Calculated properties

formula; space group; theory; result
C18H17FO2S; P-1; r²SCAN+rVV10; "mean C Bader volume 10.3 Å^3; mean H Bader volume 6.5 Å^3; mean O Bader volume 15.7 Å^3; mean S Bader volume 15.2 Å^3; mean F Bader volume 16.7 Å^3"
MgAu5Zn2; Fmm2; r²SCAN; "reflectivity (450 nm) 60 %; reflectivity (550 nm) 72 %; reflectivity (633 nm) 83 %; reflectivity (650 nm) 84 %"
Li2PbZrF8; I-4; r²SCAN; "formation energy relative to the convex hull 11 meV per atom; energy of cohesion 4.96 eV/atom; density 5.15 g/cm³; formation energy with SOC -3.372 eV/atom"
Ag2InAsSe4; P1; r²SCAN+rVV10; "silver 4d occupation number per atom 9.8; barycentre of the filled part of the Ag 4d band referenced to the valence band edge Ev -3.78 eV; indium 5s occupation number per atom 1.1; barycentre of the filled part of the In 5s band referenced to the valence band edge Ev -6.33 eV; indium 5p occupation number per atom 1.6; arsenic 4s occupation number per atom 1.9"